Within DFT-HSE06, Ge<sub>2</sub>N<sub>3</sub>H (Cmc2<sub>1</sub>) is found to have a HSE06 minimum same-k energy spacing from the lowest conduction band to the next near the conduction band minimum (up to 5 eV) of 1.78 eV.

Cs3OCl (Pnma) was studied in r2SCAN+rVV10, where its E<sub>form</sub> equals -1.67 eV atom⁻¹.

In experiments on Co2Al5 (P63/mmc), the formation enthalpy is -70 kcal/mol (298 K). Within DFT-r2SCAN, the Co-Al compound Co<sub>2</sub>Al<sub>5</sub> (P6<sub>3</sub>/mmc) is found to have an E<sub>form</sub> of -0.41 eV atom⁻¹.

Within DFT-r2SCAN, the Sr-Mg-Bi compound SrMg<sub>2</sub>Bi<sub>2</sub> (P-3m1) is found to have a bulk modulus B of 37 GPa.

K4Zr5O12 (P-3m1) was studied in DFT-r2SCAN, where its E<sub>form</sub> equals -3.20 eV atom⁻¹.

Within DFT-r2SCAN, a dilute F solute in Nb4AlC2 (Cmcm) is found to have a solution energy of F on the C site of -1.24 eV, a ΔH<sub>sol</sub>(F on C site) at saturation of 3.71 eV and a relaxation volume of F on the C site of 3.2 Å3.

Within DFT-r2SCAN, Nb2Cr4Si5 (Ibam) is found to have a net magnetization of 0.00 μB per atom.

Within DFT-r2SCAN, Ti2Ge (P63/mmc) is found to have a net magnetization of 0.00 μB per atom.

Within DFT-r2SCAN, Dy<sub>2</sub>O<sub>2</sub>(CO<sub>3</sub>) (Cmcm) (remark: 4f levels left out) is found to have a calculated E<sub>g</sub> of 4.86 eV.

Within DFT-HSE06, Ba<sub>3</sub>Nb<sub>4</sub>O<sub>13</sub> (barium niobium oxide) (C2/c) is found to have a calculated E<sub>g</sub> of 5.73 eV.

Within r2SCAN+rVV10, Sc6Sb5Se (C2/m) is found to have a particle elongation (Gibbs–Wulff construction) of 1, an equilibrium crystal shape (ECS) flatness of 1, a ⟨γ⟩_Wulff of 0.701 J/m², a formation energy E<sub>f</sub> of 5 nm NPs of -1.096 eV atom⁻¹ and a sphericity of the Wulff shape of 0.81.

the Ti-Ni-Bi compound Ti<sub>4</sub>NiBi<sub>2</sub> (I4/mcm) was studied in DFT-r2SCAN, where its E<sub>form</sub> equals -0.34 eV atom⁻¹.

Within DFT-r2SCAN, the (001) Li<sub>2</sub>CaSiO<sub>4</sub> surface (I-42m) is found to have an energy of adsorption of H<sub>2</sub>O at a metal or metalloid ion site of -1.38 eV, an energy of adsorption of NH<sub>3</sub> at a metal or metalloid ion site of -0.96 eV and an adsorption energy difference (H<sub>2</sub>O minus NH<sub>3</sub>) at a metal or metalloid cation site of -0.42 eV.

Within RPBE, the (103) surface of NaSn<sub>2</sub>S<sub>3</sub> (sodium tin sulfide) (Immm) is found to have a work function of 4.29 eV.

Sc<sub>17</sub>CrIr<sub>6</sub>O<sub>36</sub> (scandium chromium iridium oxide) (P1) was studied in DFT-r2SCAN (remark: the magnetic order is undecided), where its net magnetization equals 0.05 μB per atom.

The (001) surface of MnTiSe<sub>4</sub> (manganese titanium selenide) (P2/m) was studied in r2SCAN+rVV10, where its specific surface energy equals 0.18 J/m².

Within DFT-HSE06, La<sub>24</sub>MnTi<sub>7</sub>O<sub>48</sub> (lanthanum manganese titanium oxide) (Cm) is found to have an average volume per atom of 16.0 A^3/atom.

the Y-Sc-Rh compound Y<sub>2</sub>Sc<sub>3</sub>Rh<sub>2</sub> (C2/m) was studied in DFT-r2SCAN, where its rigidity modulus equals 27 GPa and its modulus of elasticity in tension equals 71 GPa.

LuYO<sub>3</sub> (lutetium yttrium oxide) (Pnma) was studied in DFT-HSE06, where its calculated E<sub>g</sub> equals 6.11 eV.

Sr<sub>7</sub>Cu<sub>8</sub>ZnO<sub>16</sub> (strontium copper zinc oxide) (Cm) was studied in DFT-HSE06, where its largest atomic magnetic moment equals 0.65 Bohr magnetons, its saturation magnetization equals 0.00 T and its ferromagnetic stabilization energy relative to the lowest competing magnetic order equals -146 meV per magnetic atom.

La<sub>2</sub>Mn<sub>3</sub>ZnGe<sub>4</sub> (lanthanum manganese zinc germanide) (P-4m2) was studied in DFT-r2SCAN, where its rigidity modulus equals 55 GPa and its modulus of elasticity in tension equals 134 GPa.

Within the study of a defect (r2SCAN, against HSE06's band edges), the Cr<sub>Ge</sub> defect in cubic SrGeO<sub>3</sub> is found to have a formation energy of the defect with the Fermi level at mid-gap, under growth conditions that favour it of -0.03 eV.

The He<sub>i</sub> defect in L12 TiAl<sub>3</sub> was studied in DFT-r2SCAN, where its interstitial helium binding energy equals -3.47 eV, its volume change on inserting one He atom equals 8.5 Å3 and its change in total cell magnetisation on addition of one helium atom equals 0.00 Bohr magnetons.

Na<sub>2</sub>NiF<sub>4</sub> (sodium nickel fluoride) (Pbam) was studied in DFT-HSE06, where its E<sub>form</sub> equals -2.70 eV atom⁻¹.

The (102) surface of ZnGa2SiAs4 (I-42m) was studied in DFT-r2SCAN, where its IP equals 5.22 eV.

The (10-18) surface of Rh<sub>5</sub>B<sub>4</sub> (rhodium boride) (P6<sub>3</sub>/mmc) was studied in DFT-r2SCAN, where its work function equals 4.85 eV.

Within r2SCAN+rVV10, TiSnSe<sub>3</sub> (titanium tin selenide) (Pnma) is found to have a calculated E<sub>g</sub> of 0.23 eV.

ZnW2O6 (Pmn21) was studied in r2SCAN+U, where its mass density equals 8.41 g/cm^3 and its energy above the lowest-energy combination of other phases equals 115 meV/atom.

AgSbS (Pnma) was studied in DFT-r2SCAN, where its r2SCAN electronic dielectric constant equals 11.07.

Within DFT-r2SCAN, the Pt-Cu-Al compound PtCu<sub>24</sub>Al<sub>7</sub> (Imm2) is found to have a mass density of 8.18 g/cm^3, an energy above the lowest-energy combination of other phases of 32 meV/atom, an atomisation energy per atom of 4.08 eV atom⁻¹ and a density of states at the Fermi level of 0.29 per eV per atom.

Within DFT-r2SCAN, Ti<sub>4</sub>GaB<sub>2</sub> (titanium gallium boride) (Cmcm) is found to have an E<sub>form</sub> of -0.45 eV atom⁻¹.

the (112) ordered InAs<sub>0.5</sub>P<sub>0.5</sub> surface (P-4m2) was studied in the study of adsorption in HSE06 (starting from r2SCAN+rVV10's structures), where its ΔE_O* (HSE06) equals 1.08 eV, its ΔE_S* (HSE06) equals 0.36 eV and its oxygen adsorption energy minus sulfur adsorption energy with the HSE06 hybrid functional equals 0.72 eV.